The solute Sn on the (0001) surface of Ru in P63/mmc (unreconstructed, with the A step (close-packed, with a square microfacet), on the vicinal (01-19) surface with terraces 10.5 Å wide on average, between A and B steps in turn, one Sn per 8.1 Å of step) was studied in RPBE on rescaled PBEsol geometries (remark: not checked against measurements), where its E_terrace − E_step (total energies at the most stable site of each kind, positive if the step is preferred) equals 0.34 eV, its ΔE_step per unit step length (Sn, terrace → step) equals -41 meV/Å, its base-10 logarithm of the occupation of the most favourable step site relative to the most favourable terrace site (dilute Boltzmann approximation, 25 °C) equals 5.7, its base-10 logarithm of the occupation of the most favourable step site relative to the most favourable terrace site (dilute Boltzmann approximation, 200 °C) equals 3.6 and its base-10 logarithm of the occupation of the most favourable step site relative to the most favourable terrace site (dilute Boltzmann approximation, 400 °C) equals 2.5.